Computed values

DFT-r2SCAN predicts that a defect pair of a carbon-for-oxygen substitution and a magnesium-for-zirconium substitution (C_{O}–Mg_{Zr}) in monoclinic zirconia (P2_1/c) (most stable geometry for each charge state) (remark: its two charges lie on unlike sites or axes; not checked against measurements) has a transition level (2+/0) above Ev of 2.72 eV, a pressure coefficient of the (+2/0) transition level relative to the valence band maximum of 9 meV/GPa and a linear pressure coefficient of E_CBM − ε(+2/0) of -8 meV/GPa. DD-r2SCAN gives a defect pair of a carbon-for-oxygen substitution and a germanium-for-silicon substitution (C_{O}–Ge_{Si}) in alpha-quartz silica (P3_221) (most stable geometry for each charge state) (remark: not checked against measurements) an acceptor level (0/-) above Ev of 6.65 eV, a pressure coefficient of the (0/-1) transition level relative to the valence band maximum of -6 meV/GPa and a linear pressure coefficient of E_CBM − ε(0/-1) of 135 meV/GPa. r2SCAN with HSE06 band edges gives a phosphorus-for-oxygen substitution (P_{O}) in monoclinic gallium oxide (4i lattice site, nearest-neighbour shell of 3 Ga atoms, mean separation 1.87 Å) (remark: an unsure finite-size correction; the host's gap may be too narrow; the carriers probably lie mostly on the host's atoms; this method missed its lab check) a transition level (7+/5+) above Ev of 0.83 eV and a transition level (7+/5+) below Ec of 3.37 eV. DFT-r2SCAN gives a sodium-for-aluminum substitution (Na_{Al}) in alpha-alumina (net spin moment: 2 μB for charge +2, 3 μB for charge +1, metastable defect configuration for charge +1) (remark: the spin is unsure; one charge would lose its carrier to a band; this method missed its lab check) a double donor level (2+/+) above Ev of -0.88 eV and a double donor level (2+/+) below Ec of 8.03 eV. DD-RSH-CAM gives a phosphorus-for-aluminum substitution (P_{Al}) in Al8As7Sb (F-43m) (ordered alloy, 16e Wyckoff site, mixed As3Sb1 coordination shell, average bond length 2.49 Å) a double donor level (2+/+) above Ev of 0.75 eV, a double donor level (2+/+) below Ec of 1.03 eV, a donor level (+/0) above Ev of 1.11 eV and a donor level (+/0) below Ec of 0.67 eV. DFT-HSE06 gives a defect pair of boron on a lattice site and platinum on a lattice site (B_{Si}–Pt_{Si}) in diamond cubic silicon (Fd-3m) (total spin moment of 1 μB in the 0 charge state and 0 μB in the -1 charge state) an acceptor level (0/-) above Ev of 0.71 eV and an acceptor level (0/-) below Ec of 0.43 eV. DFT-r2SCAN predicts that a defect pair of a vanadium-for-silicon substitution and a silicon monovacancy in 4H-silicon carbide (first defect on the hexagonal (h) and second on the cubic (k) Si site, net magnetic moment 2 μB when the charge is -1 and 1 μB when it is -2) (remark: the spin is unsure; this method missed its lab check) has a double acceptor level (-/2-) above Ev of 1.94 eV and a double acceptor level (-/2-) below Ec of 0.66 eV. r2SCAN with HSE06 band edges predicts that a gold interstitial (Au_{i}) in B-niobium pentoxide (C2/c) (remark: a lower state may be missing; spin-orbit coupling matters here, and is left out; less sure for a partly filled d or f shell; an unsure finite-size correction; the host's gap is unsure) has a transition level (5+/3+) above Ev of 1.49 eV and a transition level (5+/3+) below Ec of 2.57 eV. DD-RSH-CAM predicts that a ruthenium-for-gallium substitution (Ru_{Ga}) in AlAs8Ga7 (F-43m) (atomically ordered alloy, substitution at the 4a Wyckoff site, 4 neighbouring As atoms, average site–As distance 2.46 Å) (remark: spin-orbit coupling matters here, and is left out; less sure for a partly filled d or f shell) has a donor level (+/0) above Ev of 0.69 eV and a donor level (+/0) below Ec of 1.02 eV. DD-r2SCAN gives a defect pair of a boron-for-gallium substitution and gallium on the arsenic site (B_{Ga}–Ga_{As}) in ZB gallium arsenide (most stable geometry for each charge state) (remark: the spin is unsure) an acceptor level (0/-) above Ev of 0.46 eV, a pressure coefficient of the (0/-1) transition level relative to the valence band maximum of -27 meV/GPa and a linear pressure coefficient of E_CBM − ε(0/-1) of 141 meV/GPa. DD-r2SCAN gives a silver-for-silicon substitution (Ag_{Si}) in zincblende GeSi (ordered-alloy cell, N↑ − N↓ equivalent to 2 μB with defect charge +1 and 1 μB with defect charge 0) (remark: the spin is unsure) a donor level (+/0) above Ev of 0.16 eV and a donor level (+/0) below Ec of 0.94 eV. DD-r2SCAN predicts that a defect pair of an arsenic-for-nitrogen substitution and a nitrogen monovacancy (As_{N}–V_{N}) in alpha-gallium nitride (net spin moment: 0 μB for charge +1, 1 μB for charge 0, metastable defect configuration for charge +1) has a donor level (+/0) above Ev of 2.82 eV and a donor level (+/0) below Ec of 0.87 eV. DD-r2SCAN predicts that a defect pair of a nitrogen-for-oxygen substitution and a silicon-for-gallium substitution (N_{O}–Si_{Ga}) in InGaZnO4 (IGZO) (P2/m) (ordered cations, at the O site with nearest neighbours 2 Ga + 2 Zn (d_avg = 2.03 Å), spin moment 1 μB in the +1 charge state and 0 μB in the 0 charge state) has a donor level (+/0) above Ev of 2.21 eV and a donor level (+/0) below Ec of 1.87 eV. In experiments on ZnSe (F-43m), the defect level above the valence band is 1.25 eV (for Fe, single donor (0/+)). DFT-HSE06 predicts that Fe on Zn's site in zinc-blende ZnSe (F-43m) (net spin 5 μB at charge +1 and 4 μB at charge 0) has a donor level (+/0) above Ev of 0.30 eV and a donor level (+/0) below Ec of 2.12 eV. r2SCAN+rVV10 predicts that Cl on an outer site of S in free-standing monolayer TiS3 (remark: depends on the cell's size; such values missed their lab check) has an acceptor level (0/-) above Ev of 0.31 eV, an acceptor level (0/-) below Ec of 0.21 eV and a (0/-1) charge transition level relative to the vacuum level of -5.28 eV. DD-r2SCAN predicts that a defect pair of aluminum on a lattice site and aluminum on a lattice site (Al_{Ge}–Al_{Ge}) in diamond-cubic germanium (Fd-3m) (total spin moment of 1 μB in the -1 charge state and 0 μB in the -2 charge state) (remark: the pair isn't bound at some charges) has a double acceptor level (-/2-) above Ev of 0.31 eV and a double acceptor level (-/2-) below Ec of 0.39 eV. DD-r2SCAN gives a defect pair of a sodium-for-calcium substitution and a hydrogen interstitial (Na_{Ca}–H_{i}) in cubic calcium fluoride (most stable geometry for each charge state) (remark: not checked against measurements) a donor level (+/0) above Ev of 2.76 eV, a pressure coefficient of the (+1/0) transition level relative to the valence band maximum of -15 meV/GPa and a linear pressure coefficient of E_CBM − ε(+1/0) of 86 meV/GPa. DFT-HSE06 gives a defect pair of an yttrium-for-zirconium substitution and an oxygen monovacancy (Y_{Zr}–V_{O}) in HfZrO4 (HZO) (Pc) (O site, 1 Hf + 2 Zr neighbours at a mean 2.11 Å, net moment 0 μB at charge -1 and 1 μB at charge -2, metastable form at charge -1) (remark: one charge is never the lowest (negative U); the pair isn't bound at some charges) a double acceptor level (-/2-) above Ev of 5.32 eV and a double acceptor level (-/2-) below Ec of 0.30 eV. DD-RSH-CAM predicts that Si on O's site in rhombohedral BaTiO3 (R3m) has a transition level (4+/2+) above Ev of 4.06 eV, a transition level (4+/2+) below Ec of 1.13 eV, a transition level (2+/0) above Ev of 4.38 eV and a transition level (2+/0) below Ec of 0.81 eV. r2SCAN+rVV10 on r2SCAN geometries predicts that an extra gold atom in fluorosilicate glass (SiOF) with F content of 7% (average of the lowest-energy sites of the cells) (remark: not checked against measurements; the glass is a bond-switching model) has a donor level (+/0) above Ev of 3.26 eV and an acceptor level (0/-) above Ev of 3.94 eV. r2SCAN with HSE06 band edges predicts that a tungsten-for-zinc substitution (W_{Zn}) in MgO2Zn (Pmc2_1) (chemically ordered alloy) (remark: spin-orbit coupling matters here, and is left out; less sure for a partly filled d or f shell; a charge may not be stable; the host's gap may be too narrow) has a double donor level (2+/+) above Ev of 3.67 eV, a double donor level (2+/+) below Ec of 0.19 eV, a donor level (+/0) above Ev of 3.75 eV and a donor level (+/0) below Ec of 0.12 eV. HISS predicts that a platinum-for-tin substitution (Pt_{Sn}) in cassiterite (tin dioxide) (total spin moment of 1 μB in the +1 charge state and 0 μB in the 0 charge state) (remark: this method missed its lab check) has a donor level (+/0) above Ev of 1.09 eV and a donor level (+/0) below Ec of 2.96 eV. r2SCAN+rVV10 with HSE06 band edges + a polaron self-interaction correction gives a potassium-for-cadmium substitution (K_{Cd}) in zincblende cadmium telluride (F-43m) (remark: spin-orbit coupling matters here, and is left out; may be too deep; this method missed its lab check) an acceptor level (0/-) above Ev of 0.49 eV and an acceptor level (0/-) below Ec of 1.08 eV. DD-r2SCAN predicts that a defect pair of a magnesium-for-silicon substitution and silicon on the nitrogen site (Mg_{Si}–Si_{N}) in β-silicon nitride (at the N site with 3 Si neighbors (average distance 1.73 Å), spin moment 0 μB in the +1 charge state and 1 μB in the 0 charge state) has a donor level (+/0) above Ev of 3.48 eV and a donor level (+/0) below Ec of 3.47 eV.